Computed values

monoclinic Lu2ScAlO6 (P2_1/c); hybrid DFT (HSE06); formation energy: -3.5 eV/atom
tetragonal RbZr2OTe2 (P4/mmm); r2SCAN+rVV10; formation energy: -1.8 eV/atom
MgV2O6 (C2/m); PBE0; formation energy: -2.6 eV/atom; vs expt.: formation enthalpy -526.19 kcal/mol, or -2.5353 eV/atom (298 K)
orthorhombic Zr8Ge8Sb2AsTe5 (Cmm2); DFT (r2SCAN); formation energy: -0.8 eV/atom